Computed values

## am-SiO2 with a surface F concentration of 4.1 at./nm², C atom (bonded to 2 N, and to Si of the surface) of intact adsorbed 1,3-dimethylimidazol-2-ylidene, adsorbed at a surface density of 0.69 × 10¹⁴ per cm²
r2SCAN+rVV10 results
remark: one small patch, and a learned potential made the glass; the surface is metastable, as it has a lower form
shortest bond length C-N: 1.35 Å
longest bond length C-N: 1.36 Å
bond length C-Si (to the surface): 2.01 Å
height above the adsorbate-free surface's top heavy atom: -1.4 Å